Simulation summary

formula, symmetry, system, lab value, functional, result
Pt2Ni3Pb4, P3m1, at 6 GPa, -, HSEsol, calculated E_gap 0.00 eV
tetragonal B₅Al₂Sb₇, "I-4m2, tetragonal", -, -, PET-OMat-S (machine-learned potential), lowest zone-centre optic mode frequency (negative when imaginary) 40.50 1/cm
orthorhombic Al₂STe₂, "Imm2, orthorhombic", -, -, r²SCAN, mh* (harmonic average over directions) 0.618 m₀; G_VRH 17.71 GPa; Young's modulus (Voigt–Reuss–Hill average) 43.17 GPa; Poisson's ratio νH in the Hill approximation 0.219; longitudinal wave speed cL in a polycrystal 3.586 km/s
monoclinic Fe₃CoMn₂, "C2/m, monoclinic", -, -, SevenNet-0 (machine-learned potential), incompressibility 192 GPa
rhombohedral Lu₆TeO₁₂, "R-3, rhombohedral", -, -, HSE06, cell volume per atom 13.0 Å^3/atom
monoclinic Na₂Sn₂O₅, "C2/m, monoclinic", -, -, r²SCAN, avg. NN distance at the Na site (4 neighbors) 2.339 Å
scrutinyite (lead(IV) oxide), -, -, "PbO2 (β, P42/mnm): optical gap = 1.7 eV", r²SCAN, calculated E_gap 0.00 eV
orthorhombic Mg₂MoO₅, "Cmcm, orthorhombic", at 10 GPa, -, PBEsol, mh* (harmonic average over directions) 1.567 m₀